Relaxed structures from a DFT study of O on As's site at the As core of the 30° Shockley partial in AlAs (F-43m)

They can include metastable forms and reference structures, such as a clean host or a free molecule. Learned potentials proposed many of the starting structures, and made any amorphous part.

The defect in the dipole's cell (Al288As287O, charge -1), relaxed in r2SCAN:
576
Lattice="21.4726 -19.6914 0.9582 20.3661 19.6914 -0.876 0 0 16.0645" pbc="T T T"
As 12.514 9.407 -0.383
Al 14.848 10.221 -0.256
Al 28.775 10.28 -0.294
As 17.204 6.13 -0.213
As 24.187 6.139 -0.174
Al 19.53 6.946 -0.175
Al 26.499 6.964 -0.225
As 19.515 9.406 -0.185
As 26.474 9.426 -0.223
Al 21.838 10.228 -0.176
As 14.882 12.688 -0.227
Al 24.169 13.514 -0.162
Al 24.251 3.679 -0.121
As 21.851 12.688 -0.136
Al 17.215 13.507 -0.149
As 17.287 15.968 -0.057
As 24.208 15.97 -0.083
Al 19.624 16.804 -0.031
As 12.884 -0.439 0.111
Al 15.152 0.391 0.054
Al 26.907 -2.862 0.217
Al 12.987 -2.873 0.277
As 31.695 -3.597 0.368
Al 31.674 -6.084 0.47
As 8.41 -6.963 0.622
Al 10.714 -6.129 0.555
As 10.697 -3.677 0.634
Al 6.148 -2.875 0.719
Al 34.052 -2.818 0.829
As 6.363 -0.428 0.903
Al 4.075 0.416 1.006
As 41.301 -0.425 1.075
Al 38.998 0.41 1.137
As 34.218 -0.373 1.231
As 4.271 2.872 1.212
Al 6.644 3.619 1.289
As 6.673 6.098 1.383
Al 34.546 3.758 1.481
As 34.583 6.21 1.52
Al 9.008 6.918 1.535
As 11.271 2.618 1.603
As 32.238 3.026 1.638
Al 11.348 10.257 1.6
Al 10.972 0.075 1.685
As 13.651 6.035 1.689
Al 29.952 7.023 1.665
As 29.936 9.471 1.689
Al 13.638 3.531 1.75
Al 27.72 3.688 1.828
As 20.703 6.132 1.839
As 27.661 6.151 1.774
Al 15.988 6.897 1.778
Al 23.023 6.955 1.833
As 16.003 9.373 1.761
As 23.003 9.417 1.827
Al 18.335 10.207 1.819
Al 25.319 10.248 1.793
As 25.33 12.712 1.832
As 30.083 -0.427 1.917
As 18.44 2.855 1.878
As 25.417 2.86 1.89
Al 20.76 3.673 1.895
As 18.365 12.673 1.859
Al 20.691 13.502 1.88
Al 23.081 16.798 1.95
As 23.248 -0.423 2.029
Al 18.575 0.401 2.041
Al 25.554 0.402 1.998
As 20.755 15.964 1.969
As 16.274 -0.423 2.088
As 18.77 -16.817 2.213
Al 21.089 -15.992 2.174
As 21.15 -13.53 2.25
Al 21.138 -6.151 2.246
As 21.076 -3.694 2.172
Al 16.413 -2.875 2.202
Al 23.393 -2.878 2.175
Al 16.528 -12.686 2.313
Al 23.476 -12.716 2.256
As 23.496 -10.253 2.281
As 16.531 -10.231 2.338
Al 18.845 -9.42 2.287
Al 25.826 -9.442 2.323
As 18.821 -6.964 2.267
As 25.815 -6.978 2.291
As 14.115 -3.691 2.306
As 28.099 -3.691 2.266
Al 30.423 -2.83 2.304
Al 32.216 0.672 2.304
Al 28.143 -6.151 2.36
Al 14.176 -6.14 2.358
As 30.498 -10.289 2.458
Al 11.886 -9.414 2.477
As 11.871 -6.963 2.523
As 32.843 -6.951 2.509
O 9.446 -0.744 2.54
Al 7.275 -6.132 2.642
Al 9.515 -2.613 2.584
Al 35.187 -6.162 2.727
As 7.288 -3.661 2.713
As 35.246 -3.699 2.818
Al 7.83 0.15 2.833
Al 37.602 -2.886 2.915
As 2.89 -0.431 2.975
Al 0.591 0.414 3.034
As 37.829 -0.43 3.12
Al 35.525 0.377 3.221
As 7.868 2.666 3.262
As 35.668 2.862 3.449
Al 33.428 7.013 3.548
Al 10.175 3.547 3.57
As 10.181 6.041 3.566
As 12.512 9.394 3.628
Al 31.142 3.831 3.679
As 31.1 6.265 3.669
Al 12.502 6.91 3.672
Al 28.775 10.259 3.712
As 14.888 2.813 3.797
As 28.886 2.863 3.825
As 17.188 6.107 3.799
As 24.187 6.135 3.838
Al 19.517 6.932 3.837
Al 26.498 6.963 3.786
As 19.507 9.394 3.828
As 26.469 9.42 3.789
Al 14.843 10.219 3.756
Al 21.831 10.219 3.838
As 14.871 12.689 3.788
As 21.938 2.854 3.91
Al 17.226 3.643 3.858
Al 24.247 3.676 3.89
As 21.847 12.681 3.878
Al 17.205 13.505 3.868
Al 24.166 13.507 3.855
As 24.21 15.967 3.942
As 12.528 -0.448 3.962
As 19.778 -0.423 4.037
As 26.686 -0.422 4.039
Al 14.908 0.355 3.994
Al 22.078 0.399 4.024
Al 28.991 0.384 3.961
As 17.267 15.968 3.966
Al 19.601 16.801 3.986
As 22.241 -16.815 4.174
Al 17.607 -15.994 4.235
Al 24.577 -15.998 4.179
As 17.598 -3.697 4.204
As 24.574 -3.701 4.205
Al 19.902 -2.878 4.169
Al 26.896 -2.87 4.24
As 17.67 -13.528 4.305
As 24.637 -13.535 4.264
Al 19.986 -12.709 4.264
Al 26.977 -12.732 4.325
As 27.002 -10.26 4.342
As 20.002 -10.246 4.292
Al 22.324 -9.431 4.285
As 15.35 -6.97 4.345
As 22.307 -6.971 4.262
Al 17.658 -6.15 4.277
Al 24.632 -6.159 4.285
Al 12.919 -2.842 4.302
Al 15.372 -9.421 4.357
Al 29.335 -9.434 4.442
As 29.348 -6.953 4.392
As 31.71 -3.589 4.38
As 13.061 -10.234 4.451
Al 10.672 -6.109 4.51
Al 31.678 -6.081 4.483
As 10.612 -3.625 4.543
As 8.39 -6.982 4.631
Al 6.161 -2.898 4.771
Al 34.089 -2.849 4.831
As 6.471 -0.45 4.847
Al 4.131 0.401 4.947
Al 32.284 0.671 4.893
As 41.237 -0.425 5.094
Al 38.937 0.412 5.169
As 4.285 2.857 5.214
As 34.426 -0.439 5.264
Al 6.654 3.604 5.251
As 6.678 6.089 5.36
Al 34.568 3.763 5.482
As 34.589 6.213 5.538
Al 9.01 6.91 5.54
Al 11.348 10.254 5.611
As 11.385 2.76 5.674
As 32.279 3.003 5.658
As 13.687 6.104 5.712
Al 29.946 7.025 5.694
As 29.932 9.468 5.708
Al 13.717 3.632 5.784
Al 27.71 3.689 5.817
As 27.655 6.15 5.787
Al 16.019 6.931 5.794
Al 23.016 6.939 5.846
As 16.016 9.397 5.774
As 22.986 9.397 5.842
Al 18.345 10.217 5.833
Al 25.302 10.211 5.81
As 18.437 2.85 5.881
As 25.408 2.859 5.902
Al 20.758 3.665 5.905
As 20.697 6.123 5.85
As 18.368 12.68 5.871
As 25.291 12.664 5.853
Al 20.692 13.505 5.893
As 16.25 -0.426 5.98
As 30.275 -0.361 5.96
Al 18.562 0.394 5.998
Al 25.523 0.401 6.028
As 20.747 15.967 5.978
Al 23.066 16.808 5.96
As 23.226 -0.427 6.053
As 18.753 -16.816 6.23
Al 21.075 -15.989 6.189
As 21.072 -3.695 6.192
Al 16.416 -2.874 6.194
Al 23.388 -2.881 6.193
Al 11.64 0.327 6.154
As 21.143 -13.527 6.265
Al 16.532 -12.683 6.329
Al 23.469 -12.708 6.268
As 23.495 -10.245 6.295
Al 18.844 -9.42 6.306
Al 25.826 -9.434 6.336
As 18.82 -6.964 6.288
As 25.822 -6.968 6.306
Al 21.136 -6.152 6.265
As 14.125 -3.714 6.27
As 28.123 -3.669 6.278
Al 30.452 -2.794 6.316
As 16.53 -10.229 6.359
Al 14.177 -6.163 6.351
Al 28.153 -6.136 6.374
As 30.499 -10.296 6.468
Al 11.888 -9.435 6.461
As 11.871 -6.989 6.46
As 32.84 -6.953 6.524
Al 7.233 -6.22 6.669
Al 9.536 -3.016 6.683
Al 35.183 -6.162 6.751
As 7.229 -3.782 6.759
As 35.232 -3.698 6.858
Al 37.585 -2.878 6.942
As 2.891 -0.417 6.928
Al 0.591 0.415 7.007
Al 7.371 0.416 6.991
As 37.777 -0.418 7.177
As 9.542 -0.613 7.269
Al 35.475 0.44 7.308
As 7.788 2.84 7.312
As 35.664 2.902 7.48
Al 10.176 3.592 7.609
As 10.175 6.076 7.59
Al 33.422 7.017 7.565
As 12.514 9.414 7.646
Al 31.12 3.766 7.671
As 31.108 6.218 7.677
Al 12.507 6.935 7.694
Al 28.768 10.238 7.734
As 14.959 2.851 7.819
As 28.852 2.887 7.832
As 17.213 6.136 7.817
Al 26.494 6.946 7.805
As 19.513 9.406 7.845
As 26.463 9.402 7.808
Al 14.851 10.226 7.772
As 14.88 12.691 7.803
Al 29.025 0.436 7.914
As 21.934 2.852 7.926
Al 17.275 3.679 7.877
Al 24.247 3.671 7.907
As 24.181 6.129 7.855
Al 19.536 6.947 7.854
Al 21.833 10.221 7.855
As 21.836 12.68 7.896
Al 17.214 13.509 7.882
Al 24.151 13.499 7.872
As 19.734 -0.419 8.041
As 26.722 -0.412 8.028
Al 15.221 0.403 8.028
Al 22.047 0.394 8.04
As 17.28 15.97 7.975
As 24.173 15.956 7.954
Al 19.613 16.806 8.003
As 12.977 -0.467 8.081
As 22.239 -16.814 8.18
Al 24.575 -15.993 8.182
As 17.581 -3.689 8.216
As 24.581 -3.693 8.219
Al 19.89 -2.873 8.184
Al 26.906 -2.863 8.249
Al 17.611 -15.985 8.258
As 17.67 -13.522 8.325
As 24.637 -13.532 8.268
Al 19.987 -12.704 8.283
Al 26.98 -12.743 8.321
As 27.003 -10.268 8.348
As 20.004 -10.243 8.31
Al 22.325 -9.428 8.301
As 22.31 -6.967 8.279
Al 24.635 -6.153 8.299
Al 17.646 -6.146 8.292
Al 13.015 -2.923 8.304
Al 15.361 -9.419 8.376
As 15.333 -6.965 8.363
As 29.345 -6.956 8.406
As 31.696 -3.597 8.4
As 13.042 -10.218 8.473
Al 29.335 -9.437 8.452
Al 10.745 -6.3 8.527
Al 31.674 -6.084 8.499
As 10.781 -3.893 8.548
As 8.403 -7.015 8.649
Al 6.108 -2.904 8.773
Al 34.053 -2.817 8.861
As 6.155 -0.433 8.916
Al 3.92 0.44 9.007
As 41.29 -0.422 9.104
Al 38.99 0.411 9.167
As 4.243 2.886 9.242
As 34.223 -0.372 9.265
Al 6.606 3.682 9.304
As 6.659 6.145 9.398
Al 34.545 3.764 9.518
As 34.578 6.217 9.562
Al 9.005 6.934 9.566
Al 11.35 10.266 9.631
As 11.445 2.825 9.669
As 32.237 3.028 9.673
As 13.709 6.14 9.726
Al 29.951 7.015 9.7
As 29.937 9.46 9.725
As 9.607 -0.605 9.801
Al 13.768 3.678 9.794
As 27.659 6.146 9.808
Al 16.039 6.954 9.812
As 16.025 9.415 9.794
Al 25.31 10.223 9.824
As 18.456 2.861 9.908
As 25.412 2.858 9.923
Al 20.771 3.675 9.926
Al 27.718 3.684 9.862
As 20.707 6.133 9.87
Al 23.023 6.948 9.865
As 22.995 9.406 9.859
Al 18.353 10.229 9.853
As 18.37 12.69 9.893
As 25.306 12.678 9.861
Al 20.694 13.511 9.916
As 30.084 -0.425 9.951
Al 11.804 0.408 10.021
Al 25.547 0.4 10.029
As 20.748 15.971 10.004
Al 23.069 16.806 9.989
As 16.312 -0.416 10.092
As 23.237 -0.423 10.058
Al 18.607 0.406 10.06
As 18.764 -16.816 10.243
Al 21.08 -15.988 10.202
As 21.071 -3.691 10.203
Al 16.438 -2.872 10.231
Al 23.389 -2.878 10.207
As 21.147 -13.527 10.279
Al 16.526 -12.684 10.348
Al 23.472 -12.71 10.283
As 23.494 -10.249 10.31
Al 18.842 -9.419 10.321
Al 25.824 -9.439 10.346
As 18.817 -6.961 10.301
As 25.815 -6.976 10.32
Al 21.135 -6.149 10.279
As 14.144 -3.707 10.332
As 28.099 -3.689 10.297
Al 30.423 -2.829 10.336
Al 32.219 0.673 10.338
As 16.526 -10.229 10.374
Al 14.18 -6.162 10.387
Al 28.143 -6.149 10.39
As 30.499 -10.277 10.487
Al 11.891 -9.435 10.519
As 32.844 -6.944 10.54
Al 9.579 -2.997 10.474
As 11.878 -6.99 10.563
Al 7.248 -6.196 10.667
As 7.266 -3.749 10.727
Al 35.189 -6.157 10.759
Al 7.515 0.416 10.793
As 35.247 -3.695 10.851
Al 37.603 -2.883 10.951
As 2.85 -0.422 11.026
Al 0.562 0.418 11.076
As 37.836 -0.427 11.16
Al 35.53 0.378 11.256
As 7.83 2.832 11.294
As 35.669 2.863 11.483
Al 10.206 3.6 11.62
As 10.185 6.085 11.6
Al 33.425 7.026 11.594
Al 31.142 3.834 11.714
As 31.099 6.269 11.708
Al 12.514 6.944 11.712
As 12.518 9.421 11.663
Al 28.781 10.265 11.748
As 14.952 2.864 11.842
As 17.216 6.138 11.835
Al 26.501 6.966 11.821
As 26.474 9.424 11.823
Al 14.852 10.237 11.791
As 14.876 12.703 11.823
As 21.94 2.858 11.947
As 28.885 2.865 11.859
Al 17.276 3.678 11.899
Al 24.249 3.678 11.925
As 24.19 6.138 11.873
Al 19.54 6.951 11.873
As 19.521 9.412 11.862
Al 21.843 10.231 11.873
As 21.857 12.692 11.911
Al 17.211 13.514 11.904
Al 24.176 13.518 11.887
Al 28.989 0.385 11.994
As 17.271 15.975 12.002
As 24.237 15.98 11.962
Al 19.606 16.807 12.026
As 12.804 -0.424 12.121
As 19.775 -0.418 12.079
As 26.683 -0.421 12.071
Al 15.111 0.413 12.071
Al 22.077 0.401 12.06
As 22.225 -16.81 12.204
Al 24.555 -15.983 12.211
As 17.599 -3.692 12.244
As 24.573 -3.7 12.238
Al 19.905 -2.873 12.206
Al 17.608 -15.993 12.269
As 17.671 -13.527 12.339
As 24.631 -13.522 12.295
Al 19.988 -12.708 12.299
As 20.003 -10.245 12.325
Al 22.326 -9.431 12.318
As 22.307 -6.97 12.295
Al 24.633 -6.16 12.317
Al 17.655 -6.147 12.313
Al 12.961 -2.875 12.321
Al 26.895 -2.869 12.272
Al 26.965 -12.707 12.353
As 26.999 -10.241 12.371
Al 15.369 -9.417 12.396
As 15.345 -6.966 12.387
As 29.349 -6.946 12.423
As 31.711 -3.586 12.413
As 13.054 -10.216 12.513
Al 29.336 -9.424 12.473
Al 31.68 -6.077 12.516
Al 10.693 -6.104 12.558
As 10.649 -3.623 12.585
As 8.404 -6.976 12.662
Al 6.195 -2.882 12.78
Al 34.091 -2.848 12.865
As 6.449 -0.422 12.869
Al 32.286 0.671 12.927
Al 4.121 0.412 12.99
As 41.249 -0.421 13.155
Al 38.946 0.412 13.214
As 4.268 2.873 13.239
As 34.428 -0.438 13.298
Al 6.612 3.681 13.29
As 6.665 6.145 13.398
Al 34.569 3.764 13.516
As 34.591 6.214 13.574
Al 9.008 6.935 13.577
Al 11.35 10.264 13.65
As 11.414 2.818 13.695
As 32.281 3.004 13.692
As 13.702 6.132 13.745
Al 29.948 7.039 13.732
As 29.934 9.486 13.75
Al 13.737 3.666 13.814
As 27.659 6.159 13.823
Al 16.032 6.949 13.828
As 16.025 9.413 13.808
Al 25.316 10.236 13.842
As 18.449 2.859 13.931
As 25.409 2.863 13.937
Al 20.767 3.674 13.946
Al 27.712 3.695 13.852
As 20.706 6.134 13.889
Al 23.025 6.953 13.881
As 23.001 9.412 13.877
Al 18.354 10.228 13.867
As 18.379 12.69 13.906
As 25.32 12.694 13.882
Al 20.705 13.515 13.927
As 30.275 -0.361 13.991
As 20.77 15.976 14.01
Al 23.097 16.816 13.989
As 16.286 -0.418 14.092
As 23.224 -0.425 14.09
Al 18.589 0.403 14.067
Al 25.523 0.403 14.062
Al 21.076 -15.989 14.227
As 21.072 -3.693 14.228
Al 16.421 -2.871 14.239
Al 23.389 -2.879 14.228
Al 11.682 0.39 14.151
As 18.755 -16.815 14.264
As 21.146 -13.527 14.3
Al 23.472 -12.707 14.308
As 23.497 -10.245 14.33
Al 18.846 -9.419 14.339
As 18.82 -6.962 14.322
As 25.824 -6.968 14.341
Al 21.136 -6.15 14.298
As 14.125 -3.702 14.324
As 28.123 -3.668 14.31
Al 30.452 -2.793 14.348
Al 16.534 -12.681 14.363
As 16.532 -10.227 14.395
Al 25.829 -9.434 14.376
Al 14.174 -6.149 14.396
Al 28.153 -6.135 14.408
As 30.5 -10.276 14.502
Al 11.877 -9.382 14.524
As 11.85 -6.918 14.556
As 32.842 -6.946 14.559
Al 7.263 -6.162 14.692
Al 9.586 -2.819 14.717
Al 35.185 -6.158 14.788
As 7.297 -3.716 14.769
As 35.234 -3.694 14.893
Al 37.588 -2.877 14.978
As 2.954 -0.412 15.004
Al 7.513 0.424 14.97
Al 0.635 0.412 15.065
As 37.779 -0.418 15.216
As 9.713 -0.446 15.275
Al 35.476 0.438 15.342
As 7.769 2.867 15.303
As 35.668 2.899 15.511
Al 10.141 3.591 15.632
As 10.17 6.079 15.614
Al 33.422 7.024 15.597
Al 31.121 3.769 15.703
As 31.11 6.222 15.709
Al 12.498 6.925 15.73
Al 29.026 0.437 15.945
As 14.934 2.837 15.854
As 28.853 2.889 15.864
Al 17.252 3.672 15.918
As 21.939 2.856 15.965
As 19.744 -0.417 16.101
As 26.724 -0.411 16.06
Al 22.054 0.398 16.084
As 22.248 -16.815 16.217
Al 24.584 -15.999 16.224
Al 19.89 -2.873 16.222
Al 17.614 -15.987 16.293
As 24.641 -13.536 16.309
Al 19.99 -12.705 16.317
As 20.007 -10.244 16.342
Al 22.328 -9.429 16.336
As 22.313 -6.969 16.311
Al 24.637 -6.154 16.333
Al 17.646 -6.145 16.328
As 17.582 -3.689 16.259
As 24.584 -3.694 16.252
As 17.674 -13.523 16.357
Al 26.984 -12.745 16.38
As 27.005 -10.27 16.394
Al 15.362 -9.411 16.41
As 15.333 -6.957 16.402
As 29.344 -6.955 16.441
As 13.043 -10.208 16.508
Al 29.335 -9.435 16.491
